Relaxed structures from a DFT study of these cases:
- an N vacancy with added H near the interface of Si3N4 on the polar faces of Al0.25Ga0.75N
- an N vacancy near the interface of Si3N4 on the polar faces of Al0.25Ga0.75N

They can include metastable forms and reference structures, such as a clean host or a free molecule. Learned potentials proposed many of the starting structures, and made any amorphous part.

A periodic cell (Al20Ga55H22N145Si50, charge +1, net moment 1 μB), relaxed in r2SCAN:
292
Lattice="11.4786 0 0 -0.4415 11.4701 0 -0.3003 -0.2072 23.7841" pbc="T T T"
H 7.283 10.307 0.024
N 10.194 1.198 0.479
N 0.04 6.63 0.544
N 9.173 4.407 0.683
N 6.988 1.976 0.789
N 3.83 2.712 0.837
N 0.748 3.521 0.841
N 6.088 5.024 0.772
N 2.122 8.896 0.848
N 10.56 9.678 0.827
N 4.302 11.076 0.779
N 8.302 7.367 0.925
N 5.242 8.039 0.916
N 1.633 0.413 0.951
N 3.098 5.803 0.956
N 7.468 10.418 1.011
Ga 8.74 2.495 1.243
Ga 10.137 7.855 1.335
Al 9.248 10.965 1.32
Ga 6.535 0.272 1.424
Ga 3.357 0.89 1.438
Al 0.402 1.677 1.356
Ga 5.686 3.185 1.399
Ga 10.95 4.87 1.403
Ga 7.833 5.568 1.449
Ga 1.787 7.047 1.38
Al 0.836 10.185 1.419
Ga 2.576 4.093 1.459
Al 4.761 6.266 1.454
Ga 6.985 8.628 1.548
Ga 3.899 9.327 1.499
N 9.225 10.93 3.243
N 0.354 1.75 3.275
N 8.788 2.509 3.256
N 10.961 4.843 3.318
N 10.097 7.837 3.299
N 0.854 10.071 3.333
N 6.526 0.197 3.376
N 3.487 0.947 3.386
N 5.658 3.314 3.36
N 2.571 4.05 3.408
N 7.821 5.541 3.375
N 4.82 6.324 3.38
N 1.727 7.108 3.381
N 3.894 9.314 3.427
N 6.945 8.606 3.459
Ga 1.68 0.44 3.92
Ga 10.095 1.236 3.944
Ga 6.995 2.005 3.927
Al 3.035 5.824 3.923
Ga 10.543 9.639 3.941
Ga 3.897 2.747 3.985
Ga 0.8 3.513 3.967
Ga 9.199 4.28 3.952
Al 6.083 5.049 3.974
Ga -0.041 6.607 4
Ga 8.329 7.336 3.978
Al 5.213 8.073 4.019
Al 2.132 8.851 4
Ga 7.453 10.426 3.974
Ga 4.341 11.138 4.034
N 1.688 0.451 5.898
N 10.095 1.219 5.901
N 6.986 1.944 5.903
N 3.887 2.741 5.931
N 0.768 3.539 5.926
N 9.248 4.293 5.909
N 6.1 5.031 5.864
N 2.986 5.838 5.853
N 8.328 7.348 5.922
N 5.192 8.122 5.907
N 2.16 8.847 5.906
N 10.53 9.633 5.904
N 7.421 10.44 5.936
N -0.045 6.559 5.96
N 4.367 11.121 5.991
Al 6.546 0.201 6.53
Ga 8.757 2.489 6.509
Ga 5.663 3.241 6.524
Ga 2.563 4.043 6.519
Al 10.978 4.798 6.526
Ga 7.866 5.548 6.491
Ga 4.763 6.308 6.509
Al 1.711 7.093 6.494
Ga 6.979 8.627 6.511
Al 3.889 9.36 6.525
Ga 9.212 10.909 6.547
Ga 3.449 0.954 6.561
Ga 0.383 1.731 6.56
Ga 10.09 7.861 6.56
Ga 0.828 10.138 6.556
N 6.541 0.197 8.44
N 10.987 4.792 8.426
N 7.81 5.532 8.441
N 1.71 7.098 8.389
N 3.92 9.322 8.42
N 3.424 0.987 8.532
N 0.42 1.695 8.539
N 8.753 2.493 8.457
N 5.623 3.256 8.484
N 2.605 3.998 8.486
N 4.812 6.299 8.47
N 10.052 7.894 8.537
N 6.945 8.606 8.483
N 0.841 10.186 8.537
N 9.216 10.911 8.503
Ga 9.199 4.298 9.014
Al 6.077 5.003 9.032
Ga -0.05 6.605 9.04
Al 5.202 8.069 9.019
Ga 10.089 1.235 9.11
Ga 6.977 1.982 9.089
Al 3.89 2.745 9.097
Ga 0.836 3.514 9.132
Ga 3.003 5.807 9.082
Ga 8.269 7.311 9.089
Ga 2.151 8.856 9.119
Ga 7.439 10.406 9.084
Ga 4.315 11.125 9.064
Al 1.721 0.452 9.178
Ga 10.557 9.699 9.213
N 9.17 4.359 10.941
N 6.066 4.941 10.922
N 5.237 8.056 10.908
N 3.89 2.756 11.005
N 2.944 5.841 11.033
N -0.035 6.685 10.963
N 4.287 11.039 11.018
N 1.723 0.486 11.121
N 10.065 1.319 11.054
N 7.044 1.947 11.065
N 0.8 3.514 11.133
N 2.206 8.814 11.089
N 7.466 10.33 11.056
N 10.632 9.852 11.237
Ga 7.15 8.386 11.329
Ga 10.958 4.901 11.514
Ga 7.778 5.642 11.487
Ga 4.765 6.248 11.525
Ga 6.502 0.113 11.597
Al 8.776 2.597 11.564
Ga 5.661 3.188 11.63
Ga 10.119 8.024 11.615
Al 3.965 9.252 11.595
Ga 3.515 0.972 11.687
Al 0.351 1.724 11.66
Al 1.67 7.088 11.676
Ga 2.588 4.059 11.78
Ga 9.146 11.045 11.761
Ga 0.999 10.152 11.89
H 0.216 1.525 13.235
H 3.93 1.171 13.318
N 6.13 -0.028 13.432
N 8.932 2.986 13.363
N 10.802 5.229 13.439
N 8.098 5.833 13.412
N 5.031 6.077 13.428
N 7 8.229 13.364
N 10.048 7.866 13.519
N 1.421 7.162 13.551
N 4.078 8.686 13.552
H 6.993 9.222 13.584
N 5.568 3.144 13.699
N 2.947 4.276 13.651
N 9.016 0.044 13.823
N 1.604 9.854 13.827
H 6.539 3.369 13.939
H -0.02 4.548 13.861
Si 9.154 4.604 13.889
Si 8.485 7.406 14.013
Si 5.427 7.565 14.05
H 4.296 9.616 13.951
Si -0.174 6.849 14.124
Si 4.553 4.627 14.201
H 0.431 2.668 14.284
Si 2.39 8.36 14.324
Si 5.495 1.322 14.377
H 9.328 11.039 14.374
Si 6.966 11.299 14.548
Si 8.818 1.788 14.567
N 0.54 3.411 14.989
N 7.221 1.46 15.136
Si 2.167 3.903 15.118
Si 0.894 10.622 15.112
N 1.513 0.825 15.37
N 10.666 10.664 15.529
N 9.194 4.366 15.561
N 3.372 2.736 15.695
N 5.697 7.674 15.734
N 8.469 7.873 15.697
N 4.634 0.441 15.757
N 10.079 1.868 15.765
N 6.603 10.181 15.765
N 4.713 4.833 15.929
N -0.374 6.802 15.868
Si 10.603 3.489 16.012
N 2.814 8.052 16.003
Si -0.117 0.829 16.133
Si 3.01 1.18 16.147
H 9.018 5.137 16.192
N 1.951 5.258 16.244
Si 7.044 8.599 16.313
N 1.284 10.033 16.748
Si 4.541 3.342 16.833
Si 9.818 7.598 16.753
Si 4.373 7.931 16.752
Si 5.257 10.865 16.774
H 6.411 2.055 16.904
Si 3.448 5.393 17.048
Si 0.503 5.756 17.011
Si -0.369 10.217 17.152
N 4.25 9.572 17.386
N 11.057 4.224 17.458
Si 2.506 9.172 17.456
N 5.691 2.355 17.569
H 6.811 6.054 17.688
N 2.586 1.36 17.79
N 10.298 8.93 17.789
N -0.156 0.333 17.855
N 9.394 6.447 17.934
N 4.07 6.699 17.943
N 6.847 0.116 18.018
N 3.496 4.004 18.044
N 7.085 8.769 18.01
H 2.028 0.626 18.2
N 0.604 6.755 18.441
H 8.734 2.147 18.517
Si 7.926 5.999 18.647
Si 7.369 10.367 18.739
Si 2.671 2.739 18.795
Si 10.056 3.891 18.907
Si 5.911 1.281 19.005
N 9.637 2.213 18.98
N 8.352 4.436 19.191
Si 10.565 6.517 19.225
N 2.107 8.853 19.187
Si 10.357 0.694 19.281
N 8.976 10.678 19.358
Si 10.108 9.302 19.499
Si 6.499 8.127 19.583
Si 4.276 6.278 19.677
N 4.977 -0.06 19.806
N 1.295 3.033 19.821
Si 1.604 7.272 19.798
N 10.928 4.982 19.928
N 3.812 2.306 19.978
N 5.424 4.906 20.016
N 2.564 5.864 20.122
N 7.499 6.865 20.101
N 4.89 7.927 20.122
N 6.401 2.481 20.222
N 9.897 7.775 20.168
N 6.638 9.758 20.174
Si 7.111 4.05 20.294
N 2.14 0.324 20.362
N -0.029 9.895 20.447
Si 1.717 10.07 20.435
Si 1.122 4.656 20.471
Si 4.895 3.373 20.613
Si 3.773 0.745 20.652
Si 4.777 9.742 20.66
Si 1.125 1.6 20.91
N 10.984 0.939 20.997
H -0.389 10.708 20.964
Si 8.696 7.377 21.327
N 0.704 7.372 21.415
H 0.162 8.236 21.375
N 3.135 9.881 21.528
Si 7.258 10.098 21.776
N 8.364 0.287 22.014
N 7.347 4.324 22.034
N 0.773 4.831 22.184
N 9.547 6.032 22.217
N 8.205 8.751 22.176
H 7.559 0.833 22.347
N 4.071 0.943 22.331
N 4.508 3.648 22.27
N 5.527 10.15 22.261
Si 9.804 1.258 22.378
N 1.666 2.298 22.396
N 10.107 3.038 22.381
H 5.471 6.142 22.399
Si -0.163 6.244 22.506
Si 8.956 4.406 22.692
Si 5.764 4.752 22.802
Si 4.047 10.829 22.813
Si 3.421 2.414 22.9
Si 0.368 3.352 22.901
H 1.896 8.669 23.61
H 10.208 9.449 23.586
H 7.943 7.316 23.697
H 4.972 7.89 23.679

A periodic cell (Al20Ga55H22N145Si50, charge +1, net moment 1 μB), relaxed in r2SCAN:
292
Lattice="11.4786 0 0 -0.4415 11.4701 0 -0.3003 -0.2072 23.7841" pbc="T T T"
H 7.279 10.31 0.022
N 10.194 1.195 0.476
N 0.039 6.628 0.543
N 9.172 4.405 0.682
N 6.987 1.975 0.786
N 3.828 2.711 0.835
N 0.746 3.519 0.84
N 6.086 5.024 0.77
N 2.12 8.895 0.848
N 10.558 9.676 0.826
N 4.301 11.075 0.777
N 1.631 0.411 0.95
N 8.3 7.366 0.922
N 5.24 8.039 0.914
N 3.096 5.803 0.952
N 7.467 10.417 1.009
Ga 8.738 2.493 1.241
Ga 10.136 7.854 1.335
Al 9.247 10.963 1.319
Ga 6.534 0.271 1.424
Ga 3.355 0.889 1.437
Al 0.401 1.675 1.355
Ga 5.684 3.184 1.397
Ga 10.949 4.87 1.403
Ga 7.832 5.567 1.448
Ga 1.785 7.046 1.381
Al 0.833 10.183 1.419
Ga 2.575 4.094 1.458
Al 4.759 6.266 1.453
Ga 6.983 8.627 1.546
Ga 3.898 9.326 1.498
N 9.224 10.929 3.242
N 0.352 1.751 3.273
N 8.787 2.51 3.253
N 10.96 4.845 3.318
N 10.095 7.837 3.298
N 0.851 10.07 3.333
N 6.524 0.197 3.374
N 3.485 0.948 3.385
N 5.656 3.315 3.357
N 2.57 4.052 3.406
N 7.819 5.541 3.373
N 4.818 6.325 3.378
N 1.725 7.108 3.381
N 3.892 9.314 3.426
N 6.943 8.606 3.456
Ga 1.678 0.44 3.917
Ga 10.093 1.236 3.941
Ga 6.993 2.007 3.925
Al 3.034 5.825 3.924
Ga 10.54 9.638 3.943
Ga 3.896 2.748 3.983
Ga 0.798 3.514 3.965
Ga 9.197 4.281 3.95
Al 6.08 5.05 3.973
Ga -0.044 6.609 4.003
Ga 8.327 7.337 3.978
Al 5.213 8.074 4.019
Al 2.131 8.852 4
Ga 7.451 10.425 3.974
Ga 4.339 11.138 4.032
N 1.685 0.452 5.895
N 10.093 1.22 5.897
N 6.983 1.948 5.899
N 3.886 2.744 5.928
N 0.767 3.542 5.924
N 9.247 4.295 5.906
N 6.096 5.035 5.861
N 2.985 5.842 5.854
N 8.325 7.349 5.92
N 5.192 8.125 5.905
N 2.159 8.849 5.906
N 10.526 9.631 5.907
N 7.419 10.44 5.935
N -0.049 6.563 5.965
N 4.364 11.123 5.987
Al 6.543 0.204 6.526
Ga 8.754 2.492 6.504
Ga 5.662 3.246 6.522
Ga 2.563 4.047 6.517
Al 10.977 4.8 6.523
Ga 7.863 5.55 6.491
Ga 4.763 6.313 6.512
Al 1.709 7.095 6.496
Ga 6.979 8.625 6.519
Al 3.889 9.361 6.524
Ga 9.208 10.911 6.543
Ga 3.447 0.957 6.556
Ga 0.381 1.734 6.553
Ga 10.079 7.861 6.572
Ga 0.825 10.139 6.553
N 6.537 0.204 8.434
N 10.989 4.795 8.425
N 7.807 5.526 8.432
N 1.708 7.1 8.392
N 3.92 9.324 8.418
N 3.42 0.994 8.523
N 0.418 1.7 8.531
N 8.751 2.495 8.45
N 5.62 3.263 8.482
N 2.606 4.004 8.484
N 4.813 6.308 8.475
N 6.948 8.605 8.485
N 0.838 10.187 8.536
N 9.213 10.916 8.5
N 10.039 7.894 8.554
Ga 9.196 4.3 9.005
Al 6.077 5.009 9.035
Ga -0.054 6.608 9.035
Al 5.211 8.079 9.029
Ga 10.088 1.24 9.1
Ga 6.974 1.988 9.083
Al 3.89 2.749 9.095
Ga 0.84 3.516 9.125
Ga 3.008 5.812 9.084
Ga 8.243 7.302 9.148
Ga 2.153 8.86 9.114
Ga 7.432 10.405 9.073
Ga 4.309 11.131 9.057
Al 1.719 0.457 9.168
Ga 10.552 9.704 9.202
N 9.183 4.356 10.934
N 6.081 4.964 10.928
N 5.233 8.077 10.917
N 10.066 1.329 11.044
N 3.893 2.767 10.999
N 2.95 5.851 11.035
N -0.037 6.686 10.971
N 7.457 10.379 11.036
N 4.273 11.05 11.002
N 1.712 0.487 11.102
N 7.041 1.966 11.059
N 0.809 3.516 11.131
N 2.199 8.819 11.087
N 10.614 9.841 11.254
Ga 7.81 5.681 11.448
Ga 10.966 4.892 11.496
Ga 4.775 6.264 11.546
Ga 10.072 8.001 11.532
Ga 7.064 8.524 11.495
Ga 6.479 0.142 11.584
Al 8.775 2.604 11.555
Ga 5.661 3.207 11.631
Al 3.956 9.271 11.601
Ga 3.5 0.982 11.701
Al 0.352 1.725 11.65
Al 1.675 7.092 11.671
Ga 9.134 11.065 11.746
Ga 2.6 4.065 11.778
Ga 0.997 10.161 11.869
H 0.219 1.517 13.226
H 3.82 1.15 13.298
N 6.094 -0.015 13.413
N 8.941 2.977 13.36
N 10.82 5.237 13.435
N 8.178 5.85 13.371
N 5.031 6.109 13.444
N 7.001 8.283 13.403
N 1.44 7.158 13.557
N 10.065 7.887 13.556
N 4.081 8.707 13.55
N 5.568 3.146 13.711
N 2.952 4.289 13.652
N 9.017 0.026 13.788
N 1.585 9.833 13.822
H 6.542 3.377 13.938
H 0.002 4.55 13.857
Si 9.171 4.593 13.883
H 10.265 8.828 13.911
H 4.303 9.643 13.935
Si 8.369 7.427 14.01
Si 5.495 7.623 14.023
Si 4.557 4.658 14.204
Si -0.11 6.785 14.159
H 0.439 2.663 14.273
Si 2.421 8.364 14.324
Si 5.556 1.331 14.41
H 9.323 11.032 14.35
Si 8.818 1.753 14.546
Si 6.954 11.21 14.482
N 0.542 3.412 14.974
N 7.238 1.408 15.112
Si 2.173 3.9 15.114
Si 0.921 10.618 15.117
N 1.515 0.819 15.372
N 10.68 10.629 15.511
N 9.202 4.36 15.554
N 10.084 1.849 15.744
N 3.368 2.739 15.699
N 5.708 7.668 15.734
N 8.482 7.878 15.695
N 4.646 0.455 15.76
N 6.602 10.191 15.78
N 4.712 4.837 15.935
N -0.367 6.788 15.878
Si 10.605 3.471 16.003
N 2.822 8.049 16.004
Si -0.118 0.808 16.121
Si 3.018 1.183 16.146
H 9.037 5.133 16.185
N 1.949 5.253 16.244
Si 7.041 8.608 16.299
Si 4.388 7.929 16.744
Si 4.54 3.345 16.833
Si 9.813 7.583 16.762
N 1.298 10.029 16.752
Si 5.271 10.872 16.776
H 6.42 2.063 16.916
Si 3.449 5.396 17.049
Si 0.507 5.735 17.027
Si -0.357 10.199 17.151
N 4.258 9.574 17.382
N 11.057 4.207 17.454
Si 2.522 9.166 17.459
N 5.694 2.362 17.573
H 6.813 6.045 17.683
N -0.161 0.316 17.839
N 2.588 1.357 17.788
N 10.306 8.916 17.787
N 9.396 6.431 17.936
N 4.068 6.702 17.944
N 6.854 0.125 18.027
N 3.494 4.006 18.046
N 7.092 8.768 18.005
H 2.048 0.615 18.205
N 0.605 6.742 18.446
H 8.733 2.132 18.508
Si 7.923 5.988 18.648
Si 7.371 10.364 18.737
Si 2.672 2.736 18.794
Si 10.054 3.879 18.906
Si 5.912 1.28 19.01
N 9.637 2.2 18.969
N 8.352 4.426 19.192
Si 10.565 6.505 19.231
N 2.109 8.846 19.187
Si 10.358 0.683 19.275
N 8.98 10.668 19.355
Si 10.11 9.294 19.498
Si 6.502 8.126 19.575
Si 4.278 6.277 19.676
N 4.977 -0.064 19.806
N 1.297 3.027 19.82
Si 1.607 7.267 19.801
N 10.927 4.968 19.926
N 3.815 2.302 19.975
N 5.425 4.903 20.015
N 2.567 5.859 20.125
N 7.499 6.861 20.098
N 4.894 7.924 20.121
N 6.4 2.478 20.229
N 9.897 7.768 20.167
N 6.64 9.755 20.172
Si 7.109 4.045 20.297
N 2.14 0.319 20.359
N -0.027 9.889 20.443
Si 1.719 10.064 20.434
Si 1.124 4.65 20.473
Si 4.894 3.371 20.614
Si 3.774 0.742 20.651
Si 4.78 9.738 20.658
Si 1.125 1.595 20.908
N 10.985 0.935 20.991
H -0.388 10.702 20.96
Si 8.694 7.371 21.326
N 0.703 7.367 21.415
H 0.162 8.231 21.374
N 3.136 9.877 21.527
Si 7.259 10.094 21.774
N 8.365 0.282 22.01
N 7.346 4.322 22.035
N 0.772 4.827 22.184
N 9.547 6.027 22.215
N 8.207 8.746 22.174
H 7.56 0.829 22.341
N 4.069 0.94 22.33
N 4.505 3.647 22.268
N 5.528 10.147 22.26
Si 9.803 1.254 22.376
N 1.664 2.294 22.394
N 10.105 3.033 22.378
H 5.469 6.141 22.396
Si -0.163 6.241 22.507
Si 8.955 4.402 22.692
Si 5.761 4.751 22.801
Si 4.047 10.826 22.812
Si 3.42 2.411 22.899
Si 0.367 3.347 22.9
H 1.894 8.668 23.61
H 10.207 9.447 23.586
H 7.943 7.316 23.695
H 4.969 7.889 23.677

A periodic cell (Al20Ga55H22N145Si50, charge +1, net moment 1 μB), relaxed in r2SCAN:
292
Lattice="11.4786 0 0 -0.4415 11.4701 0 -0.3003 -0.2072 23.7841" pbc="T T T"
H 7.293 10.306 0.023
N 10.208 1.206 0.477
N 0.057 6.635 0.538
N 9.185 4.412 0.682
N 7.005 1.982 0.8
N 3.848 2.719 0.838
N 0.763 3.528 0.838
N 6.107 5.029 0.774
N 2.15 8.903 0.835
N 10.578 9.687 0.821
N 4.322 11.081 0.781
N 1.654 0.425 0.944
N 8.321 7.374 0.926
N 5.267 8.044 0.921
N 3.125 5.808 0.956
N 7.483 10.421 1.008
Ga 8.757 2.504 1.247
Al 0.419 1.684 1.349
Ga 10.158 7.862 1.329
Al 9.262 10.974 1.311
Ga 6.555 0.276 1.428
Ga 3.379 0.898 1.434
Ga 5.704 3.194 1.404
Ga 10.962 4.875 1.397
Ga 1.812 7.053 1.361
Al 0.862 10.193 1.399
Ga 2.593 4.099 1.453
Ga 7.851 5.576 1.452
Al 4.787 6.272 1.459
Ga 3.925 9.332 1.5
Ga 7.008 8.634 1.554
N 9.238 10.945 3.233
N 0.373 1.758 3.268
N 8.807 2.526 3.265
N 10.977 4.845 3.312
N 10.126 7.848 3.297
N 0.89 10.082 3.311
N 6.553 0.202 3.382
N 3.515 0.958 3.382
N 5.684 3.328 3.37
N 2.591 4.058 3.403
N 7.846 5.556 3.38
N 4.853 6.331 3.387
N 1.763 7.116 3.363
N 3.927 9.319 3.43
N 6.975 8.612 3.466
Ga 1.706 0.453 3.904
Ga 10.113 1.249 3.94
Ga 7.017 2.013 3.932
Al 3.067 5.829 3.913
Ga 10.573 9.668 3.902
Ga 3.921 2.758 3.982
Ga 0.82 3.52 3.959
Ga 9.214 4.296 3.966
Al 6.116 5.061 3.992
Ga -0.001 6.605 3.967
Ga 8.357 7.345 3.986
Al 5.247 8.079 4.033
Al 2.161 8.86 3.985
Ga 7.475 10.427 3.987
Ga 4.366 11.147 4.033
N 3.028 5.84 5.844
N 1.717 0.476 5.881
N 10.108 1.235 5.899
N 7.006 1.949 5.911
N 3.915 2.756 5.927
N 0.787 3.547 5.919
N 9.257 4.318 5.931
N 6.148 5.05 5.89
N 0.012 6.549 5.92
N 8.388 7.369 5.941
N 5.235 8.128 5.927
N 2.19 8.856 5.89
N 10.571 9.684 5.851
N 7.442 10.43 5.957
N 4.39 11.132 5.988
Ga 10.187 7.894 6.439
Al 6.568 0.203 6.538
Ga 0.401 1.741 6.549
Ga 8.773 2.506 6.515
Ga 5.689 3.253 6.527
Ga 2.584 4.05 6.512
Al 10.998 4.805 6.515
Ga 4.794 6.313 6.521
Al 1.759 7.096 6.473
Al 3.917 9.37 6.516
Ga 0.866 10.163 6.528
Ga 9.233 10.92 6.537
Ga 3.475 0.969 6.552
Ga 7.901 5.596 6.559
Ga 7.027 8.612 6.571
N 6.557 0.192 8.449
N 10.991 4.797 8.419
N 1.779 7.096 8.367
N 10.402 8.021 8.368
N 3.925 9.337 8.408
N 3.442 1.003 8.518
N 0.421 1.701 8.528
N 8.758 2.512 8.465
N 5.628 3.254 8.489
N 2.611 3.999 8.481
N 7.806 5.569 8.523
N 4.831 6.3 8.489
N 0.902 10.232 8.504
N 9.224 10.912 8.498
N 6.954 8.575 8.554
H 9.457 7.794 8.668
Ga 9.199 4.319 9.04
Ga 0.047 6.574 9.007
Al 5.174 8.084 9.03
Ga 10.088 1.244 9.106
Ga 6.984 1.983 9.092
Al 3.894 2.746 9.099
Ga 0.842 3.512 9.128
Al 6.066 4.985 9.059
Ga 3.03 5.798 9.086
Ga 2.163 8.868 9.102
Ga 7.449 10.388 9.098
Ga 4.317 11.135 9.064
Al 1.744 0.478 9.165
Ga 10.638 9.792 9.192
Ga 7.897 7.205 9.633
N -0.014 6.63 10.924
N 5.12 8.073 10.923
N 3.861 2.741 11
N 9.151 4.332 10.966
N 6.022 4.924 10.957
N 2.927 5.826 11.034
N 4.25 11.041 11.008
N 1.677 0.459 11.092
N 10.047 1.294 11.053
N 7.023 1.958 11.068
N 0.786 3.493 11.129
N 2.148 8.809 11.074
N 7.432 10.369 11.064
N 10.575 9.799 11.202
Ga 10.944 4.867 11.521
Ga 10.137 7.937 11.503
Ga 6.448 0.153 11.597
Al 8.765 2.57 11.579
Ga 7.719 5.526 11.614
Ga 4.724 6.246 11.569
Ga 6.843 8.619 11.584
Al 3.874 9.28 11.623
Ga 3.454 0.959 11.72
Al 0.334 1.703 11.653
Ga 5.614 3.16 11.653
Al 1.662 7.072 11.673
Ga 2.573 4.043 11.786
Ga 9.125 11.029 11.784
Ga 0.948 10.136 11.887
H 0.208 1.496 13.229
H 3.707 1.106 13.294
N 6.087 -0.001 13.426
N 8.927 2.948 13.38
N 10.78 5.209 13.438
N 9.96 7.814 13.403
N 6.957 8.255 13.414
N 8.063 5.778 13.464
N 4.994 6.093 13.454
N 1.374 7.162 13.535
N 4.04 8.688 13.559
N 5.554 3.121 13.731
N 2.935 4.27 13.653
N 9.019 -0.003 13.803
N 1.566 9.838 13.816
H 6.529 3.37 13.939
H -0.029 4.546 13.869
Si 9.144 4.568 13.917
Si 8.385 7.426 13.978
Si 5.457 7.599 14.047
H 4.25 9.615 13.967
Si -0.234 6.849 14.086
Si 4.535 4.639 14.218
H 0.426 2.656 14.286
Si 2.364 8.345 14.323
H 9.321 10.98 14.365
Si 5.589 1.332 14.458
Si 6.953 11.191 14.491
Si 8.829 1.728 14.568
N 0.53 3.402 14.987
N 7.252 1.387 15.142
Si 2.155 3.898 15.12
Si 0.887 10.616 15.11
N 1.514 0.818 15.374
N 10.66 10.657 15.526
N 9.185 4.338 15.584
N 3.357 2.742 15.707
N 5.683 7.657 15.746
N 8.459 7.871 15.678
N 4.647 0.463 15.77
N 10.083 1.847 15.766
N -0.403 6.812 15.837
N 6.581 10.174 15.78
N 4.699 4.836 15.942
Si 10.599 3.47 16.02
N 2.795 8.046 16.003
Si -0.112 0.817 16.139
Si 3.011 1.182 16.147
H 9.024 5.126 16.199
N 1.938 5.26 16.236
Si 7.03 8.591 16.294
Si 9.793 7.598 16.737
Si 4.361 7.929 16.747
N 1.276 10.027 16.744
Si 4.528 3.347 16.843
Si 5.261 10.864 16.782
H 6.421 2.076 16.929
Si 0.487 5.767 16.988
Si 3.429 5.396 17.052
Si -0.376 10.207 17.15
N 4.237 9.575 17.378
N 11.059 4.225 17.454
Si 2.498 9.169 17.454
N 5.688 2.369 17.58
H 6.802 6.048 17.689
N 2.589 1.354 17.794
N 10.283 8.925 17.782
N -0.153 0.323 17.858
N 9.387 6.443 17.924
N 4.048 6.703 17.946
N 6.846 0.121 18.025
N 7.083 8.767 18.002
N 3.48 4.008 18.052
H 2.041 0.614 18.206
N 0.597 6.761 18.422
H 8.734 2.146 18.527
Si 7.921 5.996 18.644
Si 7.369 10.364 18.733
Si 2.664 2.735 18.799
Si 10.058 3.893 18.904
Si 5.911 1.281 19.011
N 9.643 2.213 18.977
N 8.353 4.433 19.19
Si 10.561 6.519 19.211
N 2.103 8.854 19.186
Si 10.359 0.691 19.28
N 8.974 10.678 19.358
Si 10.104 9.301 19.493
Si 6.499 8.126 19.573
Si 4.27 6.28 19.673
N 4.977 -0.059 19.809
N 1.288 3.03 19.822
Si 1.598 7.272 19.785
N 10.929 4.988 19.921
N 3.807 2.309 19.985
N 5.421 4.908 20.015
N 2.556 5.864 20.117
N 7.498 6.864 20.099
N 4.89 7.927 20.119
N 6.4 2.482 20.227
N 9.896 7.774 20.161
N 6.639 9.756 20.17
Si 7.111 4.051 20.294
N 2.14 0.322 20.368
N -0.031 9.894 20.443
Si 1.716 10.067 20.436
Si 1.121 4.659 20.465
Si 4.894 3.376 20.613
Si 3.774 0.745 20.656
Si 4.78 9.739 20.658
Si 1.126 1.6 20.913
N 10.986 0.938 20.999
H -0.392 10.706 20.96
Si 8.696 7.376 21.322
N 0.703 7.375 21.406
H 0.159 8.237 21.366
N 3.138 9.881 21.53
Si 7.263 10.097 21.771
N 8.369 0.286 22.017
N 7.353 4.325 22.034
N 0.776 4.835 22.179
N 9.551 6.035 22.217
N 8.21 8.75 22.174
N 4.076 0.944 22.334
N 4.516 3.652 22.272
N 5.533 10.148 22.26
H 7.565 0.831 22.352
Si 9.809 1.261 22.375
N 1.673 2.302 22.396
N 10.114 3.041 22.38
H 5.477 6.145 22.4
Si -0.158 6.248 22.498
Si 8.963 4.409 22.688
Si 5.773 4.755 22.802
Si 4.056 10.83 22.813
Si 3.431 2.417 22.9
Si 0.377 3.356 22.897
H 1.934 8.679 23.597
H 10.221 9.456 23.581
H 7.96 7.324 23.699
H 5 7.895 23.684
